At the CHGNet 0.3.0 (machine-learned potential) level, BaMn2As2 [I4/mmm] (+1% biaxial strain in the (001) plane) shows an energy difference ΔE with respect to the unstrained lattice of 0.522 meV/atom and an average of the two in-plane principal stresses (tension taken as positive) of 0.349 GPa.
At the PET-OMat-S (machine-learned potential) level, ZrMo2O8 [C2/c] (+3% biaxial strain in the (010) plane) shows an energy difference ΔE with respect to the unstrained lattice of 10.96 meV/atom and an average of the two in-plane principal stresses (tension taken as positive) of 4.495 GPa.
According to GGA-PBE, In5GaAsP2Sb3 [Pm] (+1.8% shear strain between [010] and [001]) has an energy difference ΔE with respect to the unstrained lattice of 0.623 meV/atom and a stress in shear of 0.364 GPa.
At the BLYP+D3 level, ordered Mg0.25Zn0.75O [Pmm2] (+1.5% biaxial strain in the (001) plane, other dimensions held) shows an energy difference ΔE with respect to the unstrained lattice of 4.209 meV/atom and an average of the two in-plane principal stresses (tension taken as positive) of 3.463 GPa.
According to PBEsol+D3(BJ), InAlPAs [R3m] (+1% biaxial strain in the (0001) plane) has an energy difference ΔE with respect to the unstrained lattice of 2.100 meV/atom and an average of the two in-plane principal stresses (tension taken as positive) of 1.450 GPa.
According to PET-OMat-S (machine-learned potential), calcite-type VBO3 (-1.2% biaxial strain in the (0001) plane) has an energy difference ΔE with respect to the unstrained lattice of 2.946 meV/atom and an average of the two in-plane principal stresses (tension taken as positive) of -4.257 GPa.
At the PBEsol+D3(BJ) level, Mg2ZnO3 [P-3m1] (-0.5% uniaxial strain along [0001]) shows an energy difference ΔE with respect to the unstrained lattice of 0.218 meV/atom and a longitudinal stress in uniaxial tension (+) or compression (−) of -1.522 GPa.
According to GGA-PBEsol, stannite-type Cu2ZnSnSe4 (-3% uniaxial strain along [001], other dimensions held) has an energy difference ΔE with respect to the unstrained lattice of 6.014 meV/atom and a longitudinal stress in uniaxial tension (+) or compression (−) of -2.718 GPa.
According to rigid-ion Morse (force field), MgZn4O5 [P3m1] (+3% uniaxial strain along [1-100], other dimensions held) has an energy difference ΔE with respect to the unstrained lattice of 6.517 meV/atom and a longitudinal stress in uniaxial tension (+) or compression (−) of 5.861 GPa.
At the PET-MAD-S 1.6 (machine-learned potential) level, CuGaW2O8 [C2/c] (+1% biaxial strain in the (100) plane) shows an energy difference ΔE with respect to the unstrained lattice of 1.685 meV/atom and an average of the two in-plane principal stresses (tension taken as positive) of 2.463 GPa.
According to GFN1-xTB (tight binding), ordered W0.5Mo0.5S2 [P-6m2] (+1.5% biaxial strain in the (0001) plane) (remark: doubtful: it relaxed to a cell whose proportions differ from the given one's by over 8%) has an energy difference ΔE with respect to the unstrained lattice of 5.034 meV/atom and an average of the two in-plane principal stresses (tension taken as positive) of 3.036 GPa.
At the PET-MAD-S 1.6 (machine-learned potential) level, ordered In0.5Ga0.5N [Pmc2_1] (-0.75% uniaxial strain along [010]) shows an energy difference ΔE with respect to the unstrained lattice of 0.515 meV/atom and a longitudinal stress in uniaxial tension (+) or compression (−) of -1.641 GPa.